## Pd3Au4Cu (C2/m, #12), neutral gold monovacancy (next to 4 Au, 3 Cu and 5 Pd), 32-atom cell
r2SCAN meta-GGA results
remark: doubtful: the average over energy may be far from the value at the Fermi level itself, and can even change the other way
electronic DOS in a window of about ±0.4 eV centered on the Fermi energy: 0.535 states/eV per atom

## PdRh2Se4 (Fd-3m, #227), ruthenium replacing rhodium, 25% Ru
r2SCAN meta-GGA results
electronic DOS in a window of about ±0.4 eV centered on the Fermi energy: 0.591 states/eV per atom

## purple plague (AuAl2) (Fm-3m, #225), gallium replacing gold, 7.69% Ga
HSE06 hybrid DFT results
electronic DOS in a window of about ±0.4 eV centered on the Fermi energy: 0.238 states/eV per atom

## TiMo3S5Se3 (Cm, #8), neutral sulfur monovacancy (site 4 of 5), 24-atom cell
OFR2 results
electronic DOS in a window of about ±0.4 eV centered on the Fermi energy: 0.367 states/eV per atom

## Mn6Ga5 (P63/mmc, #194), aluminum replacing gallium (next to 9 Mn), 1 in 20
DFT (PBEsol) results
electronic DOS in a window of about ±0.4 eV centered on the Fermi energy: 0.743 states/eV per atom
spin polarization P close to the Fermi level: 20.86 %
cell spin magnetic moment: 46.11 Bohr magnetons
largest single-site spin moment (m_max): 2.356 Bohr magnetons

## La3Cu4Zn7 (C2/m, #12), neutral zinc monovacancy (next to 3 Cu and 5 Zn), 28-atom cell
HSE06 hybrid DFT results
electronic DOS in a window of about ±0.4 eV centered on the Fermi energy: 0.493 states/eV per atom

## CaLa2Pd2 (P4/mbm, #127), neutral calcium monovacancy, 30-atom cell
DFT (PBEsol) results
electronic DOS in a window of about ±0.4 eV centered on the Fermi energy: 0.839 states/eV per atom

## PuIr2 (Fd-3m), Sc substituting for Pu, 1 in 8
DFT (PBEsol) results
electronic DOS in a window of about ±0.4 eV centered on the Fermi energy: 1.995 states/eV per atom
spin polarization P close to the Fermi level: 68.76 %
cell spin magnetic moment: 33.44 Bohr magnetons
largest single-site spin moment (m_max): 4.748 Bohr magnetons